DFT results

We ran PBEsol on Ti₅Rh₃ (Im3̄m) and found that its density of electronic states g(E) within roughly 0.2 eV on either side of the Fermi level is 1.098 states/eV per atom, its arithmetic mean of the Voigt and Reuss shear moduli is 52.22 GPa, its E_Hill is 143.2 GPa, its c11 is 247.9 GPa, its c12 is 154.4 GPa and its c44 is 56.20 GPa.